Relaxed structures from a DFT study of interstitial H near the interface of HfSiO4 on Si(001)

They can include metastable forms and reference structures, such as a clean host or a free molecule. Learned potentials proposed many of the starting structures, and made any amorphous part.

A periodic cell (H5Hf19O88Si123, net moment 1 μB), relaxed in r2SCAN:
235
Lattice="10.8885 0 0 0 10.8885 0 -1.2979 0.0441 32.6726" pbc="T T T"
O 3.565 6.823 0.044
O 9.23 1.448 0.141
O 1.2 3.946 0.064
Si 4.803 5.785 0.447
Si 0.247 5.229 0.48
Si 5.62 10.261 0.467
Si 7.421 8.662 0.634
Si 10.334 0.364 0.69
Si 8.092 2.517 0.651
Si 2.545 7.939 0.739
Si 2.274 2.892 0.755
Si 9.32 4.193 1.75
Si 6.473 1.253 1.784
Si 6.438 6.882 1.801
Si 3.835 4.16 1.915
Si 3.839 9.538 1.869
Si 9.185 9.58 1.887
Si 1.035 1.417 2.046
Si 1.1 6.739 2.075
Si 7.879 5.501 3.103
Si 2.459 0.006 3.243
Si 5.184 2.699 3.168
Si 10.552 8.186 3.236
Si 7.854 0.035 3.292
Si 10.577 2.851 3.301
Si 5.121 8.158 3.299
Si 2.502 5.439 3.401
Si 6.56 4.096 4.517
Si 3.801 1.393 4.592
Si 9.223 1.433 4.619
Si 9.186 6.828 4.581
Si 1.077 9.533 4.587
Si 6.5 9.541 4.637
Si 1.077 4.108 4.699
Si 3.82 6.835 4.717
Si 10.612 0.041 5.935
Si 5.144 0.033 5.974
Si 2.442 2.718 5.998
Si 7.876 2.777 5.971
Si 5.216 5.437 5.962
Si 10.573 5.497 5.973
Si 2.421 8.205 6.004
Si 7.862 8.177 5.983
Si 6.518 1.399 7.319
Si 3.822 4.099 7.319
Si 1.052 6.841 7.338
Si 9.251 9.559 7.3
Si 1.075 1.364 7.357
Si 9.24 4.122 7.351
Si 6.531 6.806 7.367
Si 3.789 9.567 7.36
Si 2.434 0.023 8.731
Si 7.883 0.022 8.654
Si -0.285 2.747 8.699
Si 5.173 2.753 8.683
Si 2.443 5.471 8.653
Si 7.894 5.465 8.735
Si -0.292 8.209 8.681
Si 5.153 8.184 8.705
Si 3.83 1.403 10.048
Si 9.217 1.375 10.04
Si 1.108 4.118 10.038
Si 6.545 9.551 10.049
Si 6.514 4.096 10.08
Si 3.773 6.819 10.056
Si 9.256 6.857 10.063
Si 1.067 9.529 10.071
Si 5.19 0.039 11.392
Si 7.853 2.704 11.425
Si 2.497 2.782 11.389
Si -0.249 5.494 11.379
Si 5.147 5.477 11.413
Si 2.424 8.169 11.436
Si 7.891 8.194 11.431
Si -0.314 10.896 11.381
Si 1.11 1.377 12.633
Si 9.252 4.118 12.667
Si 3.834 9.559 12.725
Si 3.836 4.121 12.829
Si 1.073 6.812 12.834
Si 6.503 6.834 12.775
Si 9.238 9.56 12.811
Si 6.497 1.355 12.856
Si -0.222 2.756 13.908
Si 2.444 0.042 13.994
Si 7.863 5.403 14.034
Si 5.179 8.252 14.125
Si 5.159 2.745 14.235
Si 2.476 5.478 14.191
Si -0.314 8.182 14.172
Si 7.86 10.867 14.215
Si 9.339 1.455 15.292
Si 1.061 4.031 15.396
Si 9.098 6.819 15.433
Si 1.162 9.581 15.413
Si 3.669 1.375 15.499
Si 3.875 6.872 15.526
Si 6.614 4.074 15.564
Si 6.528 9.487 15.679
Si -0.104 0.22 16.618
Si -0.495 5.28 16.559
Si 5.634 5.874 16.694
Si 8.362 2.971 16.766
Si 2.755 8.512 16.783
Si 4.907 10.788 16.807
Si 2.029 2.459 16.857
Si 7.324 7.539 16.859
O 9.373 4.188 17.259
O 0.915 1.301 17.438
O 3.852 9.637 17.548
H 9.996 10.361 17.631
O 0.335 6.13 17.681
O 5.372 0.813 18.107
O 8.192 2.053 18.095
H 5.25 5.524 18.085
O 2.409 3.013 18.346
O 2.119 8.152 18.268
O 7.627 7.545 18.493
Hf 0.602 7.143 19.279
O 3.163 0.64 19.617
Si 4.795 1 19.595
O -0.316 0.455 19.842
O 9.932 8.546 19.753
Hf 3.216 9.393 19.782
Hf 8.848 1.742 19.906
Hf 1.522 2.078 19.877
O 9.798 5.871 20.008
O -0.131 3.232 20.143
O 4.155 7.726 20.139
O 5.097 2.443 20.238
O 7.525 0.432 20.349
O 4.315 5.038 20.259
Hf 8.248 7.296 20.324
O 1.3 9.243 20.281
O 1.932 6.252 20.361
O 8.324 3.614 20.5
Si -0.206 9.832 20.464
O 5.224 10.543 20.467
Si 9.72 4.379 20.724
Si 3.505 6.358 20.757
Si 4.215 3.601 20.994
O 2.682 3.13 21.058
O 7.618 9.003 21.257
Si 6.629 10.367 21.441
O 7.015 6.26 21.651
O 1.401 0.923 21.884
O 3.189 9.745 22.034
O -0.579 9.867 22.042
O 9.351 1.615 22.199
O 9.971 4.722 22.301
O 3.635 6.538 22.346
O 9.287 7.356 22.346
O 4.864 3.878 22.5
O 5.753 9.255 22.597
Si 2.698 0.275 22.691
O 6.949 0.545 22.704
O 3.851 1.344 22.918
Si 7.966 1.737 23.078
Hf -0.119 0.374 23.239
Si 9.643 6.026 23.216
Hf 7.348 8.008 23.158
O 7.32 3.168 23.329
Hf 6.48 5.101 23.302
Hf 4.11 8.211 23.286
O 5.739 6.996 23.906
O 8.222 5.886 24.035
O 2.071 7.995 24.015
O 1.88 10.874 24.085
Hf 4.527 2.705 24.199
O 0.016 6.185 24.195
O 8.802 1.202 24.511
O 7.867 9.182 24.616
Si 1.319 6.829 24.879
O -0.27 10.092 24.909
O 5.689 1.36 25.006
O 3.988 9.197 25.145
H 8.977 1.847 25.219
O 5.585 4.385 25.172
O 2.414 5.68 25.236
O 2.954 3.117 25.32
Hf 1.777 9.437 25.722
Hf 8.874 10.203 25.867
Si 2.495 4.392 26.216
O 0.925 7.714 26.18
Si 5.925 1.095 26.559
Si 4.526 9.273 26.679
O 7.456 0.622 26.893
O 9.81 1.205 26.911
O 1.035 4.287 26.943
O 5.046 10.747 27.045
O 5.656 8.182 27.077
Hf 5.692 4.42 27.223
O 1.147 10.635 27.176
O 5.706 2.482 27.323
O 3.569 4.577 27.445
O 8.984 9.037 27.41
O 3.138 9.125 27.484
O 7.613 4.737 27.729
Si 0.185 0.797 27.801
O 1.114 2.023 28.379
O 5.152 6.144 28.633
Si 5.77 7.647 28.633
Hf 8.373 1.11 28.688
Hf 0.579 4.106 28.795
O 9.539 3.204 28.868
Si 8.456 8.845 28.929
O 3.521 0.849 29.044
Si 8.628 4.607 28.986
O 7.351 7.655 29.033
O -0.624 0.305 29.148
O -0.937 5.608 29.069
O 7.824 10.25 29.411
O 5.245 3.806 29.541
Si 2.293 1.698 29.566
O 1.608 5.718 29.644
O 4.87 8.57 29.581
Hf 3.662 5.038 29.721
Hf 3.327 9.797 29.706
O 7.155 2.06 29.818
O -1.107 8.502 29.849
O 2.387 3.306 29.891
O 1.599 8.783 29.923
O 7.707 4.547 30.326
Si 6.531 3.4 30.449
Hf 0.185 7.022 30.441
O 1.554 0.664 30.581
Hf 0.162 10.106 30.746
O 3.958 5.389 31.593
O 3.833 10.278 31.575
O -0.948 6.105 31.737
H 6.54 8.309 31.931
O 6.093 3.207 31.978
O -1.083 10.823 32.016
O 0.395 8.456 32.069
H 1.681 2.238 32.33

A periodic cell (H5Hf19O88Si123, charge -1), relaxed in r2SCAN:
235
Lattice="10.8885 0 0 0 10.8885 0 -1.2979 0.0441 32.6726" pbc="T T T"
O 9.266 1.415 0.148
O 1.222 3.935 0.068
O 3.612 6.81 0.076
Si 0.258 5.217 0.441
Si 4.84 5.76 0.42
Si 5.638 10.242 0.412
Si 8.123 2.485 0.635
Si 7.446 8.648 0.61
Si 10.365 0.327 0.69
Si 2.301 2.884 0.746
Si 2.554 7.917 0.696
Si 9.342 4.175 1.725
Si 6.491 1.227 1.758
Si 6.465 6.867 1.776
Si 3.849 9.527 1.823
Si 3.86 4.152 1.904
Si 9.195 9.563 1.885
Si 1.058 1.408 2.034
Si 1.112 6.723 2.044
Si 5.206 2.682 3.143
Si 7.902 5.487 3.077
Si 10.571 8.168 3.214
Si 2.484 10.881 3.215
Si 7.862 0.021 3.277
Si 10.595 2.841 3.28
Si 5.133 8.151 3.257
Si 2.514 5.431 3.376
Si 6.576 4.086 4.489
Si 3.819 1.383 4.567
Si 9.235 1.424 4.593
Si 9.203 6.814 4.558
Si 1.094 9.525 4.558
Si 6.505 9.528 4.611
Si 1.091 4.101 4.676
Si 3.833 6.832 4.683
Si 10.626 0.033 5.907
Si 7.891 2.771 5.947
Si 5.228 5.432 5.931
Si 5.157 0.024 5.953
Si 2.456 2.71 5.973
Si 10.588 5.489 5.954
Si 2.436 8.2 5.978
Si 7.873 8.168 5.955
Si 1.085 1.358 7.328
Si 6.529 1.395 7.293
Si 3.833 4.097 7.29
Si 9.251 4.117 7.329
Si 1.064 6.839 7.313
Si 6.54 6.801 7.339
Si 3.799 9.563 7.337
Si 9.26 9.554 7.271
Si 7.894 0.019 8.633
Si 2.454 5.469 8.632
Si 2.442 0.021 8.71
Si -0.273 2.742 8.678
Si 5.182 2.752 8.661
Si 7.902 5.461 8.713
Si -0.283 8.207 8.659
Si 5.164 8.181 8.683
Si 3.834 1.405 10.027
Si 9.225 1.375 10.019
Si 1.116 4.116 10.015
Si 3.781 6.82 10.035
Si 9.263 6.855 10.04
Si 6.552 9.552 10.027
Si 6.519 4.097 10.059
Si 1.072 9.532 10.051
Si 5.194 0.042 11.377
Si 7.859 2.707 11.411
Si 2.505 2.787 11.381
Si -0.243 5.492 11.365
Si 5.152 5.478 11.401
Si 2.429 8.171 11.423
Si 7.897 8.194 11.417
Si -0.307 10.901 11.371
Si 1.111 1.388 12.626
Si 9.254 4.122 12.659
Si 3.838 9.564 12.711
Si 6.496 1.365 12.839
Si 3.843 4.131 12.824
Si 1.079 6.81 12.817
Si 6.504 6.836 12.764
Si 9.243 9.565 12.794
Si -0.223 2.765 13.927
Si 2.45 0.051 13.999
Si 7.863 5.406 14.046
Si 5.175 8.254 14.136
Si 5.169 2.759 14.24
Si 2.48 5.485 14.2
Si -0.311 8.18 14.158
Si 7.859 10.876 14.199
Si 9.319 1.461 15.292
Si 1.061 4.052 15.412
Si 9.096 6.835 15.43
Si 1.161 9.57 15.392
Si 3.675 1.398 15.495
Si 3.863 6.885 15.55
Si 6.622 4.08 15.591
Si 6.529 9.514 15.67
Si -0.126 0.197 16.593
Si -0.481 5.326 16.59
Si 5.633 5.889 16.714
Si 8.383 2.969 16.825
Si 2.746 8.546 16.827
Si 4.906 10.811 16.813
Si 2.016 2.458 16.881
Si 7.326 7.569 16.879
O 9.382 4.219 17.244
O 0.91 1.278 17.327
O 3.868 9.654 17.486
H 9.994 10.339 17.616
O 0.347 6.216 17.66
O 5.354 0.842 18.096
O 8.246 2.037 18.115
H 5.256 5.539 18.107
O 2.075 8.24 18.279
O 2.364 3.004 18.357
O 7.626 7.592 18.484
Hf 0.586 7.205 19.316
O 3.138 0.668 19.595
Si 4.772 1.025 19.594
O 9.911 8.619 19.74
O -0.321 0.499 19.838
Hf 8.822 1.757 20.034
Hf 1.519 2.145 20.007
O 9.812 5.95 19.971
Hf 3.203 9.451 19.958
O 4.151 7.751 20.081
O 5.081 2.47 20.214
O -0.09 3.32 20.166
O 7.456 0.433 20.282
O 4.352 5.062 20.314
O 1.952 6.281 20.321
O 1.262 9.246 20.337
O 8.344 3.708 20.358
Hf 8.237 7.36 20.364
Si -0.235 9.886 20.498
O 5.169 10.556 20.462
Si 9.719 4.452 20.694
Si 3.522 6.393 20.753
O 2.71 3.205 21.104
Si 4.264 3.621 21.062
O 7.585 9.056 21.278
Si 6.596 10.427 21.451
O 7.024 6.313 21.62
O 1.374 0.998 21.884
O 9.242 1.653 22.141
O 3.141 9.798 22.064
O -0.633 9.937 22.056
O 9.977 4.817 22.257
O 3.617 6.625 22.329
O 9.301 7.424 22.306
O 4.951 3.819 22.54
O 6.827 0.675 22.633
O 5.711 9.295 22.609
Si 2.649 0.345 22.725
O 3.846 1.378 22.873
O 7.628 3.438 23.049
Si 9.646 6.1 23.197
Hf 7.331 8.036 23.186
Hf -0.246 0.464 23.283
Si 7.869 1.816 23.263
Hf 6.547 5.062 23.278
Hf 4.141 8.228 23.367
O 5.72 7.031 23.92
O 8.228 6.033 24.027
O 2.065 8.034 24.021
O 1.838 0.064 24.109
O 0.028 6.225 24.168
Hf 4.72 2.49 24.28
O 8.911 1.061 24.374
H 6.749 2.048 24.456
O 7.796 9.194 24.647
Si 1.324 6.853 24.875
O -0.262 10.058 24.93
O 5.73 4.319 25.154
O 2.425 5.705 25.217
O 3.961 9.18 25.245
O 5.009 0.828 25.296
O 3.119 3.169 25.29
Hf 1.709 9.468 25.694
Hf 8.83 10.37 25.757
Si 2.567 4.401 26.167
O 0.923 7.716 26.186
Si 5.727 0.897 26.715
Si 4.493 9.137 26.776
O 7.35 0.674 26.869
O 1.11 4.24 26.91
O 9.784 1.183 26.963
O 5.546 7.94 27.071
Hf 5.714 4.327 27.167
O 1.175 10.638 27.212
O 5.527 2.399 27.272
O 3.612 4.644 27.428
O 8.949 9.219 27.389
O 5.174 10.454 27.463
O 3.092 9.033 27.565
O 7.625 4.62 27.716
Si 0.167 0.769 27.818
O 1.091 2 28.403
Hf 8.355 1.049 28.636
Si 5.798 7.533 28.644
Hf 0.594 4.083 28.745
O 5.276 6.002 28.726
O 9.571 3.179 28.897
Si 8.457 8.882 28.877
Si 8.632 4.552 28.977
O -0.949 5.589 29.041
O 7.388 7.652 28.969
O 3.475 0.821 29.058
O -0.628 0.276 29.178
O 7.808 10.237 29.474
Si 2.262 1.68 29.588
O 5.187 3.681 29.583
O 1.607 5.705 29.625
O 4.87 8.419 29.614
Hf 3.378 9.729 29.619
Hf 3.689 4.996 29.684
O 7.164 2.033 29.782
O -1.091 8.49 29.785
O 2.376 3.296 29.88
O 1.624 8.789 29.931
O 7.687 4.519 30.309
Si 6.526 3.353 30.426
Hf 0.156 6.992 30.364
O 1.517 0.702 30.651
Hf 0.189 10.09 30.719
O 3.876 10.263 31.533
O 3.977 5.355 31.585
O -0.964 6.077 31.704
H 6.59 8.288 31.92
O 6.126 3.165 31.975
O 0.397 8.388 32.035
O -1.043 10.736 32.06
H 1.725 2.231 32.339

A periodic cell (H5Hf19O88Si123, charge -1), relaxed in r2SCAN:
235
Lattice="10.8885 0 0 0 10.8885 0 -1.2979 0.0441 32.6726" pbc="T T T"
O 1.209 3.954 0.073
O 3.603 6.832 0.093
O 9.235 1.456 0.154
Si 4.838 5.785 0.427
Si 5.62 10.257 0.433
Si 0.251 5.241 0.456
Si 8.092 2.529 0.64
Si 7.434 8.666 0.617
Si 10.343 0.367 0.678
Si 2.551 7.939 0.723
Si 2.287 2.904 0.756
Si 9.332 4.197 1.737
Si 6.476 1.249 1.764
Si 6.458 6.888 1.79
Si 3.852 4.171 1.906
Si 3.844 9.543 1.853
Si 9.189 9.586 1.876
Si 1.04 1.427 2.038
Si 1.107 6.739 2.062
Si 5.192 2.698 3.149
Si 7.892 5.505 3.088
Si 2.467 0.011 3.225
Si 10.559 8.188 3.216
Si 7.855 0.038 3.275
Si 10.583 2.858 3.289
Si 5.128 8.163 3.276
Si 2.509 5.443 3.386
Si 6.566 4.098 4.495
Si 3.807 1.397 4.574
Si 9.226 1.435 4.597
Si 9.195 6.832 4.563
Si 1.083 9.537 4.565
Si 6.503 9.543 4.617
Si 1.084 4.112 4.683
Si 3.827 6.84 4.696
Si 10.615 0.043 5.913
Si 7.88 2.779 5.95
Si 5.22 5.438 5.939
Si 5.147 0.034 5.955
Si 2.446 2.719 5.981
Si 10.579 5.5 5.957
Si 2.426 8.209 5.982
Si 7.865 8.179 5.962
Si 1.077 1.364 7.333
Si 6.521 1.401 7.297
Si 3.826 4.102 7.296
Si 9.243 4.123 7.329
Si 1.057 6.846 7.317
Si 6.534 6.808 7.343
Si 3.792 9.569 7.339
Si 9.254 9.561 7.277
Si 7.885 0.023 8.635
Si 2.446 5.473 8.635
Si 2.434 0.023 8.713
Si -0.283 2.746 8.68
Si 5.175 2.754 8.665
Si 7.894 5.464 8.716
Si -0.29 8.211 8.664
Si 5.155 8.184 8.685
Si 3.828 1.405 10.028
Si 9.218 1.375 10.02
Si 1.109 4.117 10.015
Si 3.775 6.82 10.037
Si 9.257 6.856 10.042
Si 6.545 9.553 10.027
Si 6.513 4.097 10.062
Si 1.067 9.531 10.055
Si 5.186 0.038 11.377
Si 7.852 2.703 11.412
Si 2.497 2.784 11.379
Si -0.249 5.491 11.363
Si 5.144 5.474 11.403
Si 2.423 8.168 11.425
Si 7.888 8.193 11.416
Si -0.315 10.898 11.372
Si 1.11 1.381 12.624
Si 9.251 4.117 12.654
Si 3.834 9.557 12.713
Si 6.49 1.356 12.838
Si 3.833 4.124 12.823
Si 1.073 6.803 12.818
Si 6.497 6.833 12.763
Si 9.235 9.559 12.793
Si -0.224 2.759 13.919
Si 2.445 0.041 13.999
Si 7.86 5.4 14.037
Si 5.168 8.245 14.139
Si 5.157 2.747 14.234
Si 2.471 5.475 14.201
Si -0.318 8.172 14.155
Si 7.85 10.865 14.2
Si 9.319 1.451 15.278
Si 1.059 4.033 15.415
Si 9.096 6.819 15.425
Si 1.154 9.56 15.391
Si 3.675 1.378 15.499
Si 3.852 6.874 15.55
Si 6.609 4.074 15.57
Si 6.527 9.496 15.677
Si -0.134 0.188 16.588
Si -0.487 5.304 16.586
Si 5.626 5.876 16.704
Si 8.367 2.963 16.79
Si 2.731 8.53 16.829
Si 4.902 10.786 16.82
Si 2.017 2.434 16.882
Si 7.328 7.543 16.875
O 9.366 4.202 17.238
O 0.899 1.264 17.343
O 3.854 9.635 17.493
H 9.97 10.329 17.6
O 0.346 6.184 17.66
O 5.362 0.805 18.109
O 8.213 2.02 18.077
H 5.257 5.519 18.095
O 2.053 8.225 18.281
O 2.385 2.961 18.359
O 7.635 7.532 18.478
Hf 0.581 7.162 19.323
O 3.153 0.627 19.606
Si 4.786 0.988 19.609
O -0.318 0.421 19.819
O 9.913 8.553 19.759
Hf 8.842 1.693 19.949
Hf 3.192 9.416 19.949
Hf 1.515 2.081 19.989
O 9.811 5.861 19.96
O 4.166 7.732 20.04
O -0.113 3.241 20.103
O 5.08 2.446 20.215
O 4.331 5.048 20.237
O 7.503 0.368 20.282
O 1.959 6.267 20.334
O 8.327 3.619 20.404
Hf 8.232 7.266 20.36
O 1.263 9.188 20.37
Si -0.239 9.825 20.523
O 5.2 10.532 20.483
Si 9.716 4.368 20.683
Si 3.538 6.385 20.73
Si 4.237 3.621 20.998
O 2.69 3.182 21.075
O 7.594 8.973 21.253
Si 6.629 10.355 21.454
O 7.032 6.209 21.629
O 1.368 0.93 21.854
O 9.332 1.647 22.074
O 3.183 9.765 22.058
O -0.642 9.892 22.079
O 9.991 4.698 22.254
O 3.671 6.615 22.302
O 9.326 7.303 22.261
O 4.888 3.891 22.487
O 6.923 0.595 22.632
O 5.771 9.266 22.646
Si 2.65 0.304 22.697
O 3.785 1.392 22.88
Si 8.023 1.701 23.096
Si 9.686 6.005 23.177
Hf 7.408 7.981 23.189
Hf -0.214 0.382 23.347
O 7.399 3.169 23.302
Hf 6.544 5.028 23.331
Hf 4.182 8.204 23.381
O 5.768 6.986 23.934
O 8.271 5.885 24.003
O 2.092 8.003 24.015
O 0.07 6.17 24.135
O 1.836 10.908 24.079
Hf 4.433 2.747 24.206
O 8.891 1.059 24.347
O 8.232 8.97 24.549
O 5.605 1.437 24.925
Si 1.333 6.844 24.872
O -0.254 10.127 25.019
O 5.572 4.386 25.13
O 3.954 9.232 25.191
O 2.429 5.704 25.263
O 2.871 3.136 25.353
H 6.745 10.542 25.517
Hf 1.668 9.476 25.698
Hf 8.685 10.411 25.829
Si 2.471 4.42 26.249
O 0.904 7.713 26.17
Si 6.018 0.957 26.416
Si 4.522 9.297 26.715
O -1.024 1.2 26.956
O 1.018 4.34 26.987
O 7.51 0.911 27.102
O 5.649 8.187 27.091
O 5.016 10.775 27.107
O 5.6 2.427 27.163
Hf 5.691 4.303 27.193
O 1.296 10.684 27.229
O 8.874 9.242 27.422
O 3.566 4.595 27.468
O 3.174 9.076 27.574
Si 0.238 0.789 27.801
O 7.605 4.664 27.755
O 1.125 2.042 28.429
Si 5.791 7.662 28.643
O 5.164 6.163 28.691
Hf 8.457 1.15 28.796
Hf 0.583 4.107 28.831
Si 8.445 8.933 28.936
O 9.557 3.216 28.976
Si 8.616 4.608 29.013
O 7.373 7.702 29.037
O 3.519 0.867 29.118
O -0.951 5.621 29.081
O -0.534 0.269 29.168
O 5.228 3.784 29.542
Si 2.292 1.722 29.622
O 4.925 8.594 29.627
Hf 3.355 9.781 29.63
O 7.872 10.299 29.573
Hf 3.683 5.067 29.685
O 1.609 5.742 29.66
O -1.083 8.518 29.806
O 7.177 2.091 29.893
O 2.389 3.335 29.938
O 1.613 8.794 29.941
O 7.682 4.595 30.353
Hf 0.157 7.036 30.39
Si 6.521 3.427 30.457
O 1.544 0.726 30.674
Hf 0.21 10.121 30.745
O 3.986 5.404 31.59
O 3.829 10.271 31.571
O -0.965 6.118 31.734
H 6.568 8.299 31.926
O 6.082 3.249 32.003
O -1.057 10.809 32.041
O 0.395 8.432 32.071
H 1.707 2.244 32.352

A periodic cell (H5Hf19O88Si123, charge -1), relaxed in r2SCAN:
235
Lattice="10.8885 0 0 0 10.8885 0 -1.2979 0.0441 32.6726" pbc="T T T"
O 1.203 3.94 0.063
O 3.591 6.818 0.064
O 9.242 1.42 0.168
Si 4.831 5.772 0.391
Si 5.626 10.237 0.44
Si 0.249 5.225 0.462
Si 8.093 2.484 0.648
Si 7.44 8.649 0.615
Si 10.352 0.335 0.685
Si 2.282 2.885 0.735
Si 2.549 7.929 0.713
Si 9.326 4.177 1.724
Si 6.477 1.222 1.777
Si 6.452 6.867 1.77
Si 3.856 4.153 1.878
Si 3.846 9.523 1.85
Si 9.194 9.561 1.881
Si 1.049 1.408 2.03
Si 1.114 6.724 2.061
Si 5.191 2.687 3.14
Si 7.89 5.489 3.074
Si 10.566 8.169 3.218
Si 2.474 10.885 3.22
Si 7.861 0.015 3.28
Si 10.585 2.842 3.275
Si 5.134 8.144 3.267
Si 2.52 5.424 3.372
Si 6.567 4.087 4.485
Si 3.81 1.387 4.567
Si 9.231 1.423 4.591
Si 9.194 6.815 4.555
Si 1.087 9.526 4.559
Si 6.505 9.524 4.614
Si 1.088 4.099 4.668
Si 3.832 6.824 4.686
Si 5.152 0.025 5.947
Si 10.62 0.034 5.907
Si 7.884 2.771 5.94
Si 5.226 5.429 5.933
Si 10.584 5.488 5.945
Si 2.448 2.711 5.971
Si 2.432 8.197 5.972
Si 7.87 8.165 5.957
Si 1.08 1.358 7.325
Si 6.525 1.395 7.287
Si 3.828 4.096 7.287
Si 9.246 4.116 7.319
Si 1.059 6.838 7.305
Si 6.537 6.799 7.338
Si 3.795 9.562 7.329
Si 9.257 9.554 7.268
Si 7.891 0.019 8.626
Si 2.449 5.47 8.624
Si 2.439 0.019 8.703
Si -0.279 2.742 8.67
Si 5.179 2.751 8.654
Si 7.9 5.46 8.707
Si -0.285 8.207 8.652
Si 5.16 8.181 8.676
Si 3.831 1.405 10.017
Si 9.222 1.374 10.011
Si 1.113 4.116 10.005
Si 3.777 6.821 10.026
Si 9.262 6.855 10.031
Si 1.069 9.531 10.043
Si 6.548 9.553 10.017
Si 6.517 4.097 10.051
Si 5.191 0.043 11.366
Si 7.857 2.706 11.4
Si 2.502 2.787 11.37
Si -0.244 5.492 11.352
Si 5.148 5.478 11.39
Si 2.427 8.172 11.412
Si 7.895 8.196 11.404
Si -0.308 10.902 11.362
Si 1.113 1.387 12.618
Si 9.255 4.12 12.643
Si 6.502 6.839 12.747
Si 3.834 9.566 12.699
Si 6.493 1.365 12.825
Si 3.839 4.13 12.812
Si 1.078 6.808 12.803
Si 9.24 9.566 12.781
Si -0.221 2.766 13.914
Si 2.454 0.054 13.993
Si 7.861 5.406 14.022
Si -0.311 8.179 14.138
Si 5.174 8.259 14.117
Si 5.165 2.758 14.226
Si 2.477 5.484 14.188
Si 7.855 10.878 14.185
Si 9.319 1.461 15.274
Si 1.062 4.049 15.404
Si 9.093 6.834 15.401
Si 1.159 9.568 15.375
Si 3.681 1.399 15.495
Si 3.867 6.884 15.526
Si 6.616 4.085 15.566
Si 6.522 9.521 15.655
Si -0.128 0.196 16.573
Si -0.489 5.325 16.564
Si 5.635 5.894 16.694
Si 8.373 2.976 16.792
Si 7.327 7.576 16.843
Si 2.75 8.541 16.8
Si 4.911 10.817 16.824
Si 2.018 2.453 16.875
O 9.374 4.221 17.225
O 0.911 1.272 17.308
O 3.863 9.655 17.487
O 0.343 6.218 17.626
H 9.985 10.341 17.593
O 5.362 0.828 18.121
O 8.223 2.052 18.092
H 5.261 5.544 18.087
O 2.088 8.216 18.25
O 2.373 2.982 18.358
O 7.635 7.612 18.436
Hf 0.593 7.182 19.292
O 3.162 0.656 19.622
Si 4.797 1.01 19.631
O 9.946 8.616 19.692
O -0.317 0.488 19.808
O 9.825 5.91 19.944
Hf 3.226 9.411 19.884
Hf 8.837 1.752 19.974
Hf 1.546 2.137 20.013
O 4.175 7.719 20.021
O -0.096 3.288 20.127
O 7.466 0.468 20.325
O 5.107 2.455 20.256
O 4.383 5.042 20.302
O 1.977 6.248 20.262
Hf 8.254 7.352 20.318
O 1.29 9.244 20.294
O 8.34 3.667 20.427
Si -0.21 9.875 20.461
O 5.201 10.533 20.48
Si 9.728 4.426 20.683
Si 3.543 6.374 20.711
O 2.732 3.197 21.123
Si 4.296 3.627 21.084
O 7.648 9.072 21.279
O 7.054 6.421 21.535
Si 6.624 10.392 21.474
O 1.369 0.928 21.852
O 3.141 9.684 22.019
O -0.606 9.918 22.025
O 9.323 1.681 22.123
O -0.875 4.762 22.247
O 3.586 6.625 22.285
O 9.379 7.396 22.266
Si 2.64 0.225 22.649
O 4.903 3.833 22.6
O 5.732 9.234 22.603
O 6.893 0.615 22.687
O 3.83 1.259 22.764
Hf 7.34 7.911 23.091
Si 8.028 1.683 23.171
Si 9.696 6.074 23.153
Hf -0.189 0.377 23.303
Hf 4.145 8.181 23.349
O 7.432 3.13 23.567
Hf 6.5 4.954 23.846
O 5.701 6.922 23.913
O 8.274 5.975 23.953
O 2.109 7.967 24.064
O 1.858 10.877 24.065
Hf 4.274 2.585 24.187
O 0.052 6.194 24.164
O 8.922 0.935 24.351
O 7.886 9.06 24.584
Si 1.346 6.79 24.903
O -0.217 9.984 24.931
O 5.482 1.311 25.024
O 5.17 4.154 25.173
O 2.421 5.615 25.245
O 3.967 9.256 25.183
O 2.709 2.994 25.344
Hf 1.729 9.419 25.717
Hf 8.848 10.222 25.75
H 6.881 5.392 25.767
Si 2.462 4.328 26.238
O 0.966 7.662 26.219
Si 5.907 1.114 26.548
Si 4.518 9.329 26.708
O 7.427 0.571 26.816
O 9.805 1.192 26.936
O 1.014 4.32 27.002
Hf 5.784 4.477 27.137
O 5.658 8.24 27.08
O 5.017 10.797 27.128
O 1.169 10.621 27.207
O 5.861 2.521 27.302
O 3.575 4.497 27.446
O 8.994 9.09 27.374
O 3.157 9.114 27.548
Si 0.178 0.78 27.803
O 7.653 4.658 27.889
O 1.128 1.998 28.395
Hf 8.357 1.09 28.607
O 5.17 6.134 28.563
Si 5.785 7.645 28.606
Hf 0.598 4.073 28.841
Si 8.464 8.857 28.869
O 9.594 3.165 28.983
O 7.364 7.656 29.003
O 3.525 0.818 29.095
Si 8.662 4.547 29.111
O -0.635 0.296 29.16
O -0.918 5.578 29.157
O 7.82 10.246 29.389
Si 2.291 1.671 29.585
O 5.273 3.796 29.584
Hf 3.701 4.999 29.648
O 4.877 8.511 29.611
O 1.63 5.706 29.674
Hf 3.331 9.743 29.661
O 7.188 2.027 29.829
O -1.106 8.488 29.816
O 2.404 3.279 29.918
O 1.587 8.759 29.92
Hf 0.181 7.004 30.4
Si 6.555 3.353 30.465
O 7.756 4.485 30.47
O 1.536 0.655 30.613
Hf 0.153 10.091 30.708
O 3.98 5.394 31.554
O 3.837 10.245 31.571
O -0.955 6.129 31.759
H 6.573 8.299 31.918
O 6.068 3.132 31.99
O -1.071 10.774 32.035
O 0.4 8.441 32.064
H 1.685 2.222 32.318
